Calculations on sulfur on the oxygen site (SO) (site 2 of 3) in huntite-type EuAl₃B₄O₁₂ (1 in 24) with SevenNet-l3i5 (machine-learned potential) yield a substitution energy of 4.7 eV.

With LDA, we obtain for the (100) surface of SrAg2Te2 (I4/mmm) (8.4 Å film) a surface energy of 0.8 J/m².

Calculations on KRhF₆ (R3̄m) with PBEsol yield a volume of 15 Å³ per atom.

With HSE06, we obtain for the (110) facet of Rh₄Co₅ (I4/mmm) (10.8 Å film) a calculated band gap of 0.0 eV.